Computed values

amorphous InGaZnO4 with a surface OH density of 6.9 nm⁻², band of the symmetric C-H stretch of CH3 bonded to Ga (2 modes per cell) at the reacting site before the step O-GaMe2* + H2O → O-GaMe(OH)* + CH4 (earlier: GaMe3 binds at O-H and loses Me as CH4), 1.2 nm² surface cell | DFT-PBEsol (remark: not checked against measurements; one small patch, and a learned potential made the glass; noisy force constants; rough, from few k-points) | infrared band strength per cell, summed over the two in-plane axes 30 km/mol
α-cristobalite SiO2(101) surface with 4.9 single silanol groups per nm², band of the O-H stretch of OH bonded to Si (one mode per cell) at the reacting site after the step Sn-O-H* + HfCl4 → Sn-O-HfCl3* + HCl (earlier: SnCl4 binds at O-H and loses Cl as HCl, then H2O replaces the grafted group's Cl with OH, releasing HCl (three times)), 1.6 nm² surface cell | rev-vdW-DF2 (remark: not checked against measurements; the product may have lower forms) | IR intensity per cell with the field normal to the surface 3.0 km/mol
Si(110) with adsorbed H covering the rest of the surface, band of the Si-H stretch of SiH3 bonded to Si (2 modes per cell) at the reacting site after the step Si2H6(g) → Si2H5* + H* (at two bonded surface atoms (bare Si and bare Ge)), 1.3 nm² surface cell | r2SCAN+rVV10 (remark: not checked against measurements; the product may have lower forms) | IR intensity per cell with the field normal to the surface 71 km/mol
OH-covered monoclinic HfO2(-111) (2.3 terminal OH nm⁻², 2.3 bridging OH nm⁻²), band of the antisymmetric C-H stretch of CH2 bonded to two C (one mode per cell) at the reacting site after the step O-H* + Ru(EtCp)(dmpd) → O-Ru(EtCp)* + Hdmpd (dmpd = 2,4-dimethylpentadienyl), 1.3 nm² surface cell | rev-vdW-DF2 (remark: not checked against measurements; the product may have lower forms) | IR intensity per cell with the field normal to the surface 0.4 km/mol
AlN(10-10), with one NH2 on each top Al and one H on each top N, band of the antisymmetric N-H stretch of weakly hydrogen-bonded NH2 bonded to Al (6 modes per cell) at the reacting site before the step N-H* + MoO2Cl2 → N-MoO2Cl* + HCl, 0.9 nm² cell | r2SCAN+rVV10 (remark: not checked against measurements) | IR intensity per cell with the field normal to the surface 1.8 km/mol
Ru(0001), with a quarter layer of O in hcp hollows (2×2), band of the torsion of CH3 bonded to N (3 modes per cell) at the reacting site after the step Hf(NMe2)4 → Hf(NMe2)3* + NMe2*, 1.0 nm² cell | rev-vdW-DF2 (remark: not checked against measurements; the product may have lower forms) | IR intensity per cell with the field normal to the surface 3.9 km/mol
β-Si3N4(0001) (NH2: 6.0 nm⁻², NH: 6.0 nm⁻²), band of the N-C stretch of CH2 bonded to C and N (mixed with the C-C stretch of CH3 bonded to C; rock of CH3 bonded to C; the lower in wavenumber of 2 such; one mode per cell) at the reacting site before the step N-Hf(NH2)(NEtMe)2* + NH3 → N-Hf(NH2)2(NEtMe)* + HNEtMe (earlier: Hf(NEtMe)4 binds at N-H and loses NEtMe as HNEtMe, then NH3 replaces the grafted group's NEtMe with NH2, releasing HNEtMe), 1.5 nm² surface cell | rev-vdW-DF2 (remark: not checked against measurements) | IR intensity per cell with the field normal to the surface 0.0 km/mol
(0001) face of 4H-SiC with each surface silicon capped by a single hydrogen atom, band of the rock of CH3 bonded to Si (mixed with the antisymmetric Si-C stretch of CH3 bonded to Si; the 2nd highest in wavenumber of 3 such; 2 modes per cell) at the reacting site after the step Si-H* + SiMe3(NMe2) → Si-SiMe3* + HNMe2, 1.0 nm² surface cell | r2SCAN+rVV10 (remark: not checked against measurements; the product may have lower forms) | IR intensity per cell with the field normal to the surface 0.0 km/mol